Simulation summary

1. amorphous InGaZnO4 of low density (5.53 g/cm³), H atom (of a hydroxyl; nearest O at 0.987 and 1.80 Å; its O has Zn at 1.96 Å (which has 5 O), In at 2.14 Å (5 O)) at interstitial H (charge -1; as a hydroxyl; nearest metals Zn at 2.3 Å, In at 2.6 Å, Zn at 2.9 Å, In at 2.9 Å and Ga at 2.9 Å): r²SCAN (remark: such values missed their lab check, which had only other elements; a learned potential made the glass; metals trap two of the electrons, and in HSE06 such forms are almost never as stable as charge +1) NQCC C_Q for ²H 0.229 MHz, η (EFG) 0.04